cubic AsCu3Se4 (P-43m), substitutional phosphorus impurity at the selenium site, 6.25% P doping / r²SCAN / density of states within about 0.4 eV of the Fermi level 0.450 states/eV per atom
tetragonal Co8RhS8 (I4/mmm) / DFT-LDA / density of states within about 0.4 eV of the Fermi level 0.442 states/eV per atom